Simulation summary

O migration toward the interior of Al3Sc at its Al/Sc-terminated (111) facet (1.1 O/nm², most stable surface site → most stable subsurface site within the top 2.15 Å) was studied in BEEF-vdW + harmonic transition-state theory on rescaled rev-vdW-DF2 geometries and vibrations (remark: not checked against measurements), where its log10 of the rate coefficient in 1/s at 200 °C equals -4.3, its log10 of the rate coefficient in 1/s at 300 °C equals -1.2 and its log10 of the rate coefficient in 1/s at 400 °C equals 0.9.
outward migration of nitrogen at Rh(111) (6 N adatoms per cell (10.6 nm⁻²), the most weakly bound one resurfacing from its preferred site at most 2.15 Å deep to its preferred surface site while the rest remain adsorbed) was studied in rev-vdW-DF2 + harmonic transition-state theory (remark: not checked against measurements; the saddle leads to a state with a displaced host atom), where its log10 of the rate coefficient in 1/s at 200 °C equals 1.1, its log10 of the rate coefficient in 1/s at 300 °C equals 3.2 and its log10 of the rate coefficient in 1/s at 400 °C equals 4.7.
outward diffusion of H at the stepped Mo(321) surface (1.8 H atoms/nm², from its most stable site up to 2.15 Å deep to that on the surface, no tunneling) was studied in rev-vdW-DF2 + harmonic transition-state theory, where its log10 of the rate coefficient in 1/s at 200 °C equals 12.3, its log10 of the rate coefficient in 1/s at 300 °C equals 12.5 and its log10 of the rate coefficient in 1/s at 400 °C equals 12.6.
O diffusion into the Si-terminated (112) surface of tetragonal MoSi2 (1.2 O atoms/nm², from the lowest-energy site within 2.15 Å below the surface to the lowest-energy site at a depth of 2.15–4.3 Å) was studied in RPBE + harmonic transition-state theory on rescaled rev-vdW-DF2 geometries and vibrations (remark: not checked against measurements), where its log10 of the rate coefficient in 1/s at 200 °C equals 0.7, its log10 of the rate coefficient in 1/s at 300 °C equals 2.8 and its log10 of the rate coefficient in 1/s at 400 °C equals 4.3.
H migration toward the interior of CoSi at its Co/Si-terminated (100) facet (the most weakly bound atom of an adsorbed layer of 10.3 H atoms/nm² (8 per cell), with the others left on the surface, from its most stable site on the surface to that up to 2.15 Å deep, no tunneling) was studied in RPBE + harmonic transition-state theory on rescaled rev-vdW-DF2 geometries and vibrations (remark: not checked against measurements; metastable, as a structure with two adatoms bonded lies lower; rough, as the saddle is mainly a motion of other atoms), where its log10 of the rate coefficient in 1/s at 200 °C equals 2.7, its log10 of the rate coefficient in 1/s at 300 °C equals 4.5 and its log10 of the rate coefficient in 1/s at 400 °C equals 5.8.
Within transition-state theory on r2SCAN+rVV10, the reaction P=O + HF → P(F)-OH of one molecule with one P=O bond in BPSG (Si28B6P4O75 model, Si:B:P = 14:3:2) (at one 1.45 Å bond picked as typical, with the attacked P bonded to O at 1.45, O at 1.57, O at 1.57 and O at 1.58 Å, and the double bond's O to P at 1.45 Å, the 2nd of 2 such) (remark: not checked against measurements; the glass is a bond-switching model; may be several orders of magnitude too high; no tunnelling or back reaction) is found to have a lg k at 25 °C (rate constant k in s⁻¹, reactant molecule already beside the bond) of -7.6 and a reaction rate per bond at 25 °C in equilibrium with a gas reservoir at 1 bar (log10 of the value in s⁻¹) of -7.6.
the gas-phase reaction Ta((CH3)3CN)(N(CH3)2)3 → TaH((CH3)3CN)(N(CH3)2)2 + CH3NCH2 was studied in transition-state theory on r2SCAN-D4//PBE0-D3(BJ) with Lindemann falloff (remark: the same calculation in ωB97M-V missed its lab check on main-group rates; the saddle lies below the separated products), where its log10 of the rate coefficient in s⁻¹ at 300 °C with N2 as bath gas at 100 Pa equals -3.7.
The reaction Mg-O + H2O → Mg-OH + H-O of one molecule with one Mg-O bond in a-MgSiO3 (at one 3.04 Å bond picked as typical, with the attacked Mg bonded to 5 O, and the leaving O to 2 Si at angles of 77° and 149° to the bond) was studied in transition-state theory on r2SCAN+rVV10 (remark: not checked against measurements; a learned potential made the glass; other bonds change too; may be several orders of magnitude too high; the search is unsure in glasses with a metal; includes the molecule's move from another atom, where it may react more easily; the attacked bond doesn't fully break; no tunnelling or back reaction), where its lg k at 25 °C (rate constant k in s⁻¹, reactant molecule already beside the bond) equals -17.3.
C migration toward the interior of CoSi2 at its Co/Si-terminated (110) facet (1.2 C/nm², most stable surface site → most stable subsurface site within the top 2.15 Å) was studied in rev-vdW-DF2 + harmonic transition-state theory (remark: not checked against measurements; a lower route may have been missed), where its log10 of the rate coefficient in 1/s at 200 °C equals 5.9, its log10 of the rate coefficient in 1/s at 300 °C equals 7.1 and its log10 of the rate coefficient in 1/s at 400 °C equals 8.0.
Within transition-state theory on r2SCAN+rVV10, the reaction Si-O + HF → Si-F + H-O of one molecule with one Si-O bond in organosilicate glass (SiCOH) with two methyl groups to three Si (modelled as Si27C18O45H54) (at one 1.63 Å bond picked for a low transition state, with the attacked Si bonded to 3 O and 1 C, and the leaving O to 2 Si at an angle of 134° to the bond) (remark: not checked against measurements; the glass is a bond-switching model; may be several orders of magnitude too high; the highest of 2 saddles; no tunnelling or back reaction) is found to have a lg k at 25 °C (rate constant k in s⁻¹, reactant molecule already beside the bond) of -3.9 and a reaction rate per bond at 25 °C in equilibrium with a gas reservoir at 1 bar (log10 of the value in s⁻¹) of -4.3.
oxygen in-diffusion at Ru(0001) (weakest-bound O_ads of 3 per cell (5.2 atoms nm⁻²), starting in the first 2.15 Å below the surface and ending 2.15–4.3 Å below it, both at minimum-energy sites, coadsorbates staying on the surface) was studied in r2SCAN+rVV10 + harmonic transition-state theory on rescaled rev-vdW-DF2 geometries and vibrations (remark: not checked against measurements), where its log10 of the rate coefficient in 1/s at 200 °C equals -10.5, its log10 of the rate coefficient in 1/s at 300 °C equals -6.4 and its log10 of the rate coefficient in 1/s at 400 °C equals -3.5.
The reaction C=C + H2O → C(OH)-CH of one molecule with one C=C bond in hydrogenated amorphous carbon (a-C:H) with 36% H (modelled as C96H54) (at one 1.37 Å bond picked for a low product, with the attacked C bonded to 1 H and 2 C, and the double bond's other C to 3 C at angles of 108° and 127° to the bond) was studied in transition-state theory on r2SCAN+rVV10 (remark: not checked against measurements; the glass is a bond-switching model; may be several orders of magnitude too high; no tunnelling or back reaction), where its lg k at 25 °C (rate constant k in s⁻¹, reactant molecule already beside the bond) equals -34.9 and its reaction rate per bond at 25 °C in equilibrium with a gas reservoir at 1 bar (log10 of the value in s⁻¹) equals -35.0.
Within transition-state theory on ωB97M-V//PBE0-D3(BJ) with Lindemann falloff, the gas-phase reaction Al(CH3CH(CH2)CH3)2(Me-amd) → Al(CH3NC(CH2)NCH3)(CH3CH(CH2)CH3) + CH3CH(CH3)CH3 (Me-amd: N,N'-dimethylacetamidinate) (remark: this method missed its lab check on main-group rates) is found to have a log10 of the rate coefficient in s⁻¹ at 300 °C with N2 as bath gas at 100 Pa of -11.4.
Within transition-state theory on PBE0-D3(BJ) with Lindemann falloff, the gas-phase reaction Al(CH3)2Cp → Al(CH2)Cp + CH4 (remark: the same calculation in ωB97M-V missed its lab check on main-group rates) is found to have a log10 of the rate coefficient in s⁻¹ at 300 °C with N2 as bath gas at 100 Pa of -14.3.
Within rev-vdW-DF2 + harmonic transition-state theory, C diffusion into the Si-terminated (112) surface of tetragonal WSi2 (1.2 C atoms/nm², from the lowest-energy site within 2.15 Å below the surface to the lowest-energy site at a depth of 2.15–4.3 Å) (remark: not checked against measurements; the saddle leads to a state with a displaced host atom) is found to have a log10 of the rate coefficient in 1/s at 200 °C of -3.8, a log10 of the rate coefficient in 1/s at 300 °C of -0.8 and a log10 of the rate coefficient in 1/s at 400 °C of 1.3.
Within rev-vdW-DF2 + harmonic transition-state theory, C out-diffusion at the Si-terminated C54-TiSi2(111) surface (axes a < b < c, 1.5 C atoms/nm², from its most stable site up to 2.15 Å deep to that on the surface) (remark: not checked against measurements; the clean surface is partly reconstructed; a host atom moved far off its site) is found to have a log10 of the rate coefficient in 1/s at 200 °C of 7.1, a log10 of the rate coefficient in 1/s at 300 °C of 8.1 and a log10 of the rate coefficient in 1/s at 400 °C of 8.8.